1. V_O + 2H defect close to the HfSiO4/Si(001) interface, a-HfSiO4 region, 0.4 Å from interface 1 (top face of Si(001) facing HfSiO4): TASK (remark: one site in one model; one charge is only metastable; the passivant doesn't stay bonded at the defect; the same calculation in HSE06 missed its lab check) transition level above valence band of Si (+1/0) -0.32 eV
2. theta-alumina, substitutional F on the O site, on O bonded to 3 Al at 1.79 Å on average, magnetization 1 μB per cell at charge 0 and 0 μB per cell at charge -1, not the lowest-energy form at charge -1: DD-r2SCAN (remark: one charge is never the lowest (negative U); such values missed their lab check) emission width at 0 K (hole capture at charge -1) 0.74 eV
3. acetic acid adsorbed on hydroxylated MgO(111), with 13.1 bridging OH per nm², associative (non-dissociative) adsorption at 1.09 nm⁻²: ωB97M-V//r2SCAN+rVV10 (remark: not checked against measurements) adsorption energy (negative if bound) -0.78 eV
4. Br in place of one Si atom 3.8 Å below the Co/Si-terminated CoSi2(110) surface: rev-vdW-DF2 (remark: this method missed its lab check on pure metals) substitution energy (Br taken from gaseous HBr minus ½ H2, Si returned to solid Si) 3.12 eV
5. polar orthorhombic (Pca21) HfO2 with Nd on 6.25% of the cation sites and compensating vacancies on 1.56% of the O sites, clamped to the polar phase's (111) plane at -2% biaxial strain, in its own lowest orientation, one quasi-random Hf30Nd2O63 cell: DFT-LDA (remark: not checked against measurements) energy relative to the polar Pca21 film -0.9 meV per formula unit
6. amorphous oxide with a metal composition of In:Ga:Zn = 2:3:1, In atom (bonded to 5 O; to 4 O without the defect; 2.59 Å from the defect) at interstitial H (charge +1; as a hydroxyl; nearest metals Ga at 2.5 Å, In at 2.6 Å, In at 2.6 Å, In at 2.8 Å and Zn at 3.2 Å): HSE06 on r2SCAN geometries (remark: such values missed their lab check, which had only other elements; a learned potential made the glass; includes a lasting rearrangement of the glass) quadrupole coupling C_Q of ¹¹⁵In -361 MHz
7. SiHBr2(ads) → SiHBr(ads) + Br(ads) on hexagonal MoSi2(10-11) (Si termination): optB88-vdW//rev-vdW-DF2 (remark: the same calculation in rev-vdW-DF2 missed its lab check; the surface itself rearranges; a bond is so stretched that an adsorbate may be little more than its pieces; the path may not begin at the reactant's pose) activation barrier from the adsorbed reactant 0.24 eV
8. α-bismuth telluride, Mo interstitial defect, atoms exchanged with reservoirs of the pure elements: rev-vdW-DF2 with HSE06 band edges (remark: a lower state may be missing; not checked against measurements) formation energy with Fermi level in mid gap 2.08 eV, most stable charge with Fermi level in mid gap 3 e
9. HZO (Pc), substitutional Al on the Hf site, μ_tot(q = +1) = 2 μB, μ_tot(q = 0) = 1 μB: HISS (remark: the same atoms are lower as another defect; the host also self-traps holes; such values missed their lab check) vertical photoionization energy (hole release from charge +1) 2.40 eV
10. α-cristobalite SiO2(101) with 4.9 single silanols per nm², reaction O-Ge(OMe)3* + H2O → O-Ge(OH)(OMe)2* + MeOH (co-reactant's ligand exchange; following O-H* + Ge(OMe)4 → O-Ge(OMe)3* + MeOH; the grafted Ge is bonded to one O of the surface), 1.63 nm² cell: rev-vdW-DF2//r2SCAN+rVV10 (remark: not checked against measurements) adsorption energy before reaction (negative if bound) -0.72 eV, reaction energy (from the separated reactants to the separated products) 0.16 eV, reaction energy (from the separated reactants to the separated products, at the best site found) 0.06 eV, reaction energy (from the separated reactants to the adsorbed products, before desorption) -0.59 eV, desorption energy of the gaseous product 0.75 eV
11. gaseous RuS, name: ruthenium monosulfide: binary-encounter-Bethe (BEB) theory on G0W0 levels//ωB97X-D3(BJ) (remark: not checked against measurements) electron-impact ionization rate coefficient (Maxwellian electrons, kT = 2 eV) 1e-15 m³/s, electron-impact ionization rate coefficient (Maxwellian electrons, kT = 3 eV) 5.9e-15 m³/s, electron-impact ionization rate coefficient (Maxwellian electrons, kT = 5 eV) 2.8e-14 m³/s, electron-impact ionization rate coefficient (Maxwellian electrons, kT = 10 eV) 1.1e-13 m³/s
12. amorphous organosilicate dielectric (SiCOH) containing one -CH3 group per silicon atom (simulated as Si22C22O33H66), one NO molecule, in the limiting constriction of one cell, whose centre lies 1.68 Å from the nearest atom of the undistorted network, shortest contact 2.50 Å for O···H: r2SCAN+rVV10 (remark: not checked against measurements; the glass is a bond-switching model; the search can miss sites where the gas takes an electron or reacts; what the saddle joins is unconfirmed; one of the path's saddles is unconfirmed, so the barrier may be too low; a lower path may be missing; the top is approximate, as no saddle converged) barrier to permeation (highest point of the easiest path through the glass, relative to the free gas) 0.04 eV, barrier to diffusion (highest point of the easiest path through the glass, relative to the lowest site) 0.35 eV, zero-point correction to the barrier to permeation 0.03 eV
13. a single Sn adatom on Si(111), with one F on each top Si atom: r2SCAN+rVV10 (remark: this method missed its lab check on barriers; the search for paths was incomplete; a lower site may have been missed; the adatom is metastable, as it's lower once it enters or rearranges the surface; it may sink or react before it hops; a saddle lies slightly off the traced path; an idealized termination) hopping diffusion barrier in the easiest direction 0.192 eV
14. GaSb (F-43m) with a substitutional sulfur concentration of 1.1×10²¹ cm⁻³ (6.25% of the antimony sublattice), neutral dopants in a periodic supercell, lattice constants fixed at the undoped r2SCAN+rVV10 values, without SOC: LAK on r2SCAN geometries (remark: not checked against measurements; the sampled k-points may miss some valleys) Fermi level above the conduction band edge (undoped host with as many electrons in jellium) 0.566 eV
15. the reaction SiH3Cl* → SiH2Cl* + H* on Si-terminated MnP-type RhSi(011) (axes b < a < c) precovered with 8.8 Cl per nm², 1.58 nm² cell: optB88-vdW//rev-vdW-DF2 (remark: the same calculation in rev-vdW-DF2 missed its lab check on clean surfaces' barriers) activation barrier from the adsorbed reactant 0.69 eV, energy of the transition state relative to the gas-phase reactant 0.32 eV
16. self-adatom on Ir(211) precovered with 3.7 O atoms nm⁻², 1.09 nm² surface supercell: optB88-vdW//rev-vdW-DF2 (remark: the same calculation in rev-vdW-DF2 missed its lab check on clean surfaces) formation energy (against Ir(s)) 0.72 eV, change in adsorption energy from the clean surface (positive if weaker) 0.23 eV
17. 4H-SiC(0001), with one H on each top Si atom, reaction Si-H* + ZnEt2 → Si-ZnEt* + C2H6 (ligand exchange on a hydrogen-ended surface), 0.98 nm² cell: transition-state theory on r2SCAN+rVV10 (remark: not checked against measurements; on the hexagonally stacked one of this polytype's two terraces) log10 of the rate constant of crossing the barrier in s⁻¹ (from the adsorbed state, 300 °C) -1.3, log10 of the rate constant of crossing the barrier in s⁻¹ (from the adsorbed state, 400 °C) 0.8
18. tetragonal barium titanate (P4mm), substitutional Br on the O site, substitutional site 1b, coordination number 2 with Ti ligands, mean bond length at the site 2.05 Å: DD-RSH-CAM (remark: the perfect host is probably unstable at 0 K; this method missed its lab check on levels) emission width at 300 K (hole capture at charge 0) 0.67 eV
19. pristine (001) facet of monoclinic-phase HfO2, ordered monolayer of the carboxylic acid C8H8O2 (R-COOH → RCOO* + H*, R = benzyl, H* on a surface anion), 3.79 molecules per square nanometre, with 2 in the computational cell: rev-vdW-DF2 (remark: this kind of calculation missed its lab check; such tilts were far too large; includes a rearrangement of the surface) mean tilt of the tails from the surface normal 48 degrees
20. Sc-substituted InGaZnO4 (R3m, 11.1% of the Zn sublattice, 1.4×10²¹ cm⁻³), crystalline, Ga and Zn in distinct layers, ordered neutral dopants, lattice constants fixed at pristine r2SCAN values, SOC neglected: LAK on r2SCAN geometries (remark: the same calculation in HSE06 missed its lab check) calculated change in the band gap (undoped host with as many electrons in jellium) 0.017 eV, rise of the absorption edge (undoped host with as many electrons in jellium) 1.343 eV, optical effective mass (undoped host with as many electrons in jellium) 0.465 m_e, unscreened plasma energy (undoped host with as many electrons in jellium) 2.01 eV
21. ruthenium (P63/mmc), Sn randomly substituted for Ru, defect-to-lattice-site ratio 12.0:100, frozen ions, orientationally averaged: PBEsol + Kubo-Greenwood residual resistivity 85.5 μΩ cm, residual resistivity per defect concentration 7.1 μΩ cm per % of sites
22. zircon (ZrSiO4), substitutional N on the O site: DD-RSH-CAM (remark: this method missed its lab check on levels) zero phonon line (electron capture at charge 0) 4.37 eV, relaxation energy (electron capture at charge 0) 1.33 eV, mean phonon energy (electron capture at charge 0) 72 meV, lower bound on the Huang Rhys factor (electron capture at charge 0) 18.5, classical barrier to nonradiative capture (electron capture at charge 0) 1.73 eV, emission peak if radiative (electron capture at charge 0) 3.03 eV
23. amorphous form of Ga2O3, O vacancy (charge +2): r2SCAN meta-GGA (remark: not checked against measurements; a learned potential made the glass; with the core hole its sign may differ; some sites aren't minima in HSE06; some sites include a lasting rearrangement of the glass) scatter (1σ) of the initial-state O 1s binding-energy shift (among 39 sites, each averaged over the O within 4 Å of the defect, relative to the same atoms without it) 0.17 eV
24. a regular O atom (as a self-trapping site) near the interface of amorphous Al2O3 on amorphous InGaZn4O7, 3.0 Å into the amorphous Al2O3 from interface 1, at a site bonded to 2 Al: HSE06 hybrid DFT (remark: one site in one model; the glass itself may hold the carrier; this method missed its lab check) transition level above valence band of amorphous InGaZn4O7 (+1/0) 0.10 eV, transition level below conduction band of amorphous InGaZn4O7 (+1/0) 2.37 eV, transition level above valence band of amorphous Al2O3 (+1/0) 0.12 eV, transition level below conduction band of amorphous Al2O3 (+1/0) 5.32 eV
25. dissociation of adsorbed SiCl2F into adsorbed SiCl2 and F on Si/Ti-terminated C54 TiSi2(131) (a < b < c setting): optB88-vdW//rev-vdW-DF2 (remark: not checked against measurements) reaction energy (each species adsorbed separately) -0.77 eV
26. m-zirconia, N-Ta pair (N_O–Ta_Zr), defect charge -1, S = 1/2, O position (4 × Zr, d_avg = 2.21 Å), ~C1 point symmetry: HSE06 hybrid DFT net spin on all the N atoms 0.03 electrons, net spin on all the O atoms 0.22 electrons, net spin on all the Ta atoms 0.59 electrons, net spin on all the Zr atoms 0.17 electrons
27. amorphous oxide with a metal composition of In:Ga:Zn = 1:1:4, O atom (bonded to 1 Ga and 2 Zn; 3.26 Å from the defect) at interstitial H (charge -1; as a hydroxyl; nearest metals Ga at 2.5 Å, Zn at 2.6 Å, Zn at 2.6 Å, Zn at 2.9 Å and Ga at 2.9 Å): r2SCAN meta-GGA (remark: not checked against measurements; a learned potential made the glass; it may ionize in a larger cell; metals trap two of the electrons, and in HSE06 such forms are almost never as stable as charge +1; without the cell's charged background, about 0.2 eV higher per unit of positive charge; with the core hole its sign may differ) initial-state O 1s binding-energy shift (relative to its element's mean in the defect-free film) -0.25 eV, initial-state O 1s binding-energy shift (relative to the same atom without the defect) -0.01 eV
28. TiN (Fm-3m), cleavage through a sheet of Ir on Ti sites in the (100) plane, 2.79 Ir per nm² or 1 per 4 primitive cells of the plane, neutral cell, cut between atomic planes 2.12 Å apart, with Ti and N outermost on both sides: RPBE on rescaled r2SCAN geometries (remark: not checked against measurements; may be of another magnetic state) change in the rigid work of separation per Ir atom (from the pure crystal's) -1.34 eV, peak traction (in rigid separation, estimated at r2SCAN's peak opening) 23.6 GPa, relative change in the peak traction (from the pure crystal's, estimated at r2SCAN's peak opening) -12.5 %
29. hydrogen-covered Si(001) (2×1 reconstruction, lateral strain +1.5%), neutral Sb atom on Si's site, 2.44 nm² surface cell: HSE06-D3(BJ)//r2SCAN+rVV10 (remark: r2SCAN+rVV10 missed its lab check; a state is metallic, and so sensitive to the k-mesh; its electronic state is in doubt) segregation energy from the ninth atomic layer to the sixth atomic layer (negative if favourable) -0.04 eV, segregation energy from the ninth atomic layer to the top atomic layer, with that site's H gone to the gas as ½ H2 (negative if favourable) -1.03 eV
30. polar orthorhombic (Pca21) HfO2 with Al on 6.25% of the cation sites and W on 3.12% of the cation sites, stress-free, one quasi-random Hf29Al2WO64 cell, uniform polarization reversal with the polar and spacer layers swapping roles: r2SCAN+rVV10 (remark: this method missed its lab check; real films switch at far lower fields) intrinsic coercive field from the path's steepest slope (forward) 9.1 MV/cm, intrinsic coercive field from the path's steepest slope (backward) 10.4 MV/cm
31. ion-pair process e⁻ + BCl2(NiPr2)(g) → BCl2⁻(g) + NiPr2⁺(g, rearranged) + e⁻: PBE0-D3(BJ)//ωB97X-D3(BJ) (remark: not checked against measurements) thermochemical threshold energy at 0 K 8.52 eV
32. bare Ta(110), band of the C-C stretch of CH bonded to two C and Ru (mixed with the bend of CH bonded to two C and Ru; the higher in wavenumber of 2 such; 2 modes per cell) at the reacting site after the step RuCp2 → Ru(C5H5)* + C5H5*, 1.2 nm² cell: rev-vdW-DF2 (remark: such values missed their lab check in r2SCAN+rVV10; the product may have lower forms) harmonic wavenumber (intensity-weighted mean) 1333 cm-1